formula	symmetry	theory	shear modulus [GPa]	Young's modulus [GPa]	Poisson ratio	density [g/cm³]	hydrostatic bulk modulus [GPa]	universal anisotropy index	experimental value
SrMgRh2Ga2	P-3m1	DFT-r2SCAN	40.3	103	0.28	6.43	75.0	0.82	-
Ga4SnO8	C2/m	DFT-r2SCAN	72.5	190	0.31	5.81	157	0.84	-
GaPSe4	P21/c	r2SCAN+rVV10	7.9	20.6	0.30	4.36	16.0	11	-
Sc3As2S	P-3m1	DFT-r2SCAN	65.1	159	0.22	4.47	93.6	0.33	-
BaSrCa2Au4	R-3m	DFT-r2SCAN	14.3	37.6	0.31	8.01	27.4	1.6	-
PdPtSn	P21/m	DFT-r2SCAN	43.7	119	0.36	13.3	135	1.0	-
In2GaVO6	R3	r2SCAN+U	64.5	174	0.35	6.64	187	0.58	-
MoBe22	Fd-3m	DFT-r2SCAN	160	344	0.07	2.53	134	0.01	density 2.485 g/cm³ (X-ray density)